DFT results

Q: What does r²SCAN give for SrAg2GeSe2S2 in C2?
A: The elastic constant (C44) is 20.3 GPa, the elastic constant (C55) is 16.5 GPa, the elastic constant (C66) is 13.7 GPa, the elastic constant (C15) is -14.1 GPa, the elastic constant (C25) is -2.8 GPa and the elastic constant (C35) is -11.3 GPa.

Q: What does r²SCAN+U give for ZnUF6 in No. 12?
A: The distance to the next valence band of its spin is 0.19 eV and the distance to the valence top of the other spin is 2.81 eV.

Task: estimate the r²SCAN+rVV10 result for Tl2CaMgCl6 in C2/m.
Answer: field gradient Vzz (Mg) -0.16 ×10²¹ V/m², field gradient's asymmetry (Mg) 0.92, quadrupole coupling size (Mg) 0.770 MHz and highest NQR line (Mg) 0.206 MHz

Task: estimate the r²SCAN result for BaCe2ZnS5 in No. 140.
Answer: other spins edge below the valence band top 1.11 eV and other spins edge above the conduction band bottom 0.32 eV

Q: What does r²SCAN give for YRhGa5 in No. 123?
A: The resistivity times mean free path along worst axis is 22.3 ×10⁻¹⁶ Ω m².

Q: What does r²SCAN+rVV10 give for C24H30Fe4O14 in No. 2?
A: The electrons per atom (filled shells, Fe 3d) is 6.0, the band centre from the valence band top (filled shells, Fe 3d) is -4.01 eV, the electrons per atom (filled shells, H 1s) is 0.7, the band centre from the valence band top (filled shells, H 1s) is -6.17 eV, the electrons per atom (filled shells, C 2p) is 2.6 and the band centre from the valence band top (filled shells, C 2p) is -6.23 eV.

Task: estimate the r²SCAN result for PuPdGa in No. 194.
Answer: field gradient Vzz (Pd) 11.6 ×10²¹ V/m², field gradient's asymmetry (Pd) 0.11, quadrupole coupling size (Pd) 186 MHz, highest NQR line (Pd) 55.6 MHz, field gradient Vzz (Ga) 12.5 ×10²¹ V/m² and field gradient's asymmetry (Ga) 0.06

Q: What does r²SCAN+rVV10 give for Tl3Ce2ScS6 in No. 12?
A: The site moments (Ce) is 0.99 μB.

Task: estimate the r²SCAN result for ScNi4Pt in No. 216.
Answer: absorption of a small sphere in water (400 to 700 nm) 16 μm²/μm³ and absorption of a small sphere in water (700 to 1350 nm) 3.6 μm²/μm³

Task: estimate the r²SCAN result for La2Zn3Ga in No. 69.
Answer: formation energy -0.49 eV per atom

Task: estimate the r²SCAN shifted to the HSE06 gap result for LiAgTiF6 in No. 163.
Answer: onset of direct absorption at 1 per μm 4.20 eV, computed onset above band gap 0.05 eV, onset of direct absorption at 10 per μm 4.27 eV, direct absorption at 589 nm 0.00 per μm and efficiency of an ideal solar cell 0.5 μm thick by direct absorption 0.0 %

Q: What does r²SCAN give for Ba2Pt3ZnSn4 in No. 115?
A: The field gradient Vzz (Ba) is 4.03 ×10²¹ V/m², the field gradient's asymmetry (Ba) is 0.77, the quadrupole coupling size (Ba) is 23.0 MHz, the highest NQR line (Ba) is 12.6 MHz, the field gradient Vzz (Zn) is -2.15 ×10²¹ V/m² and the field gradient's asymmetry (Zn) is 0.00.

Task: estimate the r²SCAN result for ordered Y3Mg0.5Zn0.5 in No. 139.
Answer: wavelength (dip in reflectance) 520 nm and reflectance (dip in reflectance) 44 %

Task: estimate the r²SCAN result for La2NiPd3Al2 in P3m1 (remark: metallic, and in good metals electrons carry most of the heat).
Answer: electronic thermal conductivity by Wiedemann Franz at 300 K 34 W/(m K), bulk over shear modulus 2.73, longitudinal sound speed 4.25 km/s, transverse sound speed 2.11 km/s, mean sound speed 2.37 km/s, Debye temperature 258 K and minimum lattice thermal conductivity 0.63 W/(m K)

Task: estimate the r²SCAN result for Sr5Al9 in No. 166.
Answer: states at the Fermi level per eV per atom of its element (Sr 4d) 0.42 and states at the Fermi level per eV per atom of its element (Al 3p) 0.33

Q: What does r²SCAN give for the Mössbauer signal from 121Sb nuclei in SrPd7Sb2P2 in No. 12?
A: The isomer shift against InSb (Sb) is -0.62 mm/s, the quadrupole coupling (Sb) is 4.56 mm/s, the field gradient Vzz (Sb) is -10.4 ×10²¹ V/m² and the field gradient's asymmetry (Sb) is 0.72.